Compound; Space group; Case; Theory; Result
Mo; Im-3m; N on an interstitial site at the 1/2⟨111⟩ dislocation of screw character, b = 1/2⟨111⟩, ξ ∥ ⟨111⟩, defect repeated periodically every 8.1 Å along the line; DFT (PBEsol); "distance from N to its nearest atom (at the core) 2.08 Å; Löwdin charge of N (at the core) -0.66 e; distance of its best site from the core's centre 1.4 Å; excess Voronoi volume of its best site in the clean core 2.8 %"
Fe; Im-3m; interstitial nitrogen atom at the 1/2⟨111⟩ edge dislocation, Burgers vector b = 1/2⟨111⟩, ξ = ⟨112⟩, glide on (110), linear defect density of 1 per 7.0 Å; RPBE; "distance from N to its nearest atom (at the core) 1.87 Å; Löwdin charge of N (at the core) -0.92 e; distance of its best site from the core's centre 1.8 Å; excess Voronoi volume of its best site in the clean core 5.7 %"
Cu; Fm-3m; interstitial N at the 1/2⟨110⟩ 60° dislocation, Burgers vector 1/2⟨110⟩, line along ⟨110⟩, glide plane (111), one defect per 7.6 Å of line; DFT (PBEsol); "distance from N to its nearest atom (in the bulk) 1.9 Å; Löwdin charge of N (in the bulk) -1.29 e"
SiC; P63mc; N on C's site at the Si core of the basal 30° Shockley partial, 4H polytype, Burgers vector 1/3⟨1-100⟩, line along ⟨11-20⟩, glide plane (0001), core structure: glide set, with its core atoms paired along the line, one defect per 12.3 Å of line; DFT (r2SCAN); "distance from N to its nearest atom (at the core, charge +1) 1.85 Å; Löwdin charge of N (at the core, charge +1) -0.87 e; distance of its best site from the core's centre (charge +1) 2.3 Å; excess Voronoi volume of its best site in the clean core (charge +1) -3.0 %"
Si; Fd-3m; N interstitial at the interstitial-type Frank partial dislocation, Burgers vector 1/3⟨111⟩, line along ⟨110⟩, fault plane (111), core structure: 5/7 ring, with every atom fourfold, one defect per 15.4 Å of line; DFT (r2SCAN); "distance from N to its nearest atom (in the bulk, charge 0) 1.72 Å; Löwdin charge of N (in the bulk, charge 0) -0.94 e; Hirshfeld moment of N (in the bulk, charge 0) 0.04 μB; relaxation volume (in the bulk, charge 0) 4.6 Å³"
Co; P63/mmc; N interstitial at the 1/3⟨11-20⟩{1-100} edge dislocation, Burgers vector b = 1/3⟨11-20⟩, dislocation line ∥ [0001], glide plane (1-100), defect spacing along the line 8.2 Å; RPBE; "distance from N to its nearest atom (in the bulk) 1.86 Å; Löwdin charge of N (in the bulk) -0.91 e; Hirshfeld moment of N (in the bulk) 0.01 μB"
Rh; Fm-3m; interstitial N at the 1/2⟨110⟩ edge dislocation, Burgers vector 1/2⟨110⟩, line along ⟨112⟩, glide plane (111), one defect per 9.3 Å of line; DFT (PBEsol); "distance from N to its nearest atom (at the core) 1.89 Å; Löwdin charge of N (at the core) -0.51 e; distance of its best site from the core's centre 3.4 Å; excess Voronoi volume of its best site in the clean core 4.8 %"
O1 Zn1; P63mc; substitutional N on the O site at a pure-screw threading dislocation (b = c), pure screw, b = [0001] along its own line, minimum-energy core found, single defect in a cell 10.4 Å long along the line; DFT (r2SCAN); "distance from N to its nearest atom (at the core, charge +2) 1.37 Å; Löwdin charge of N (at the core, charge +2) -0.64 e; Hirshfeld moment of N (at the core, charge +2) 0.62 μB; distance of its best site from the core's centre (charge +2) 0.4 Å; excess Voronoi volume of its best site in the clean core (charge +2) -3.3 %"